DFT results

| Formula | System | Method | Remark | Percentage contribution of rhenium to the conduction band minimum (CBM) [%] | CB edge exchange splitting (minority spin minus majority spin) [eV] |
|---|---|---|---|---|---|
| rhombohedral InGaZnO4 (R3m) with Re substituting for 11.1% of the Ga (1.4×10²¹ dopants per cm³) | crystal with Ga and Zn in separate layers, periodic array of neutral dopants, at the undoped r2SCAN lattice, site symmetry m, no spin-orbit coupling | TASK on r2SCAN geometries | not checked against measurements; another form is close in energy, and other methods may prefer it | 5.8 | -0.066 |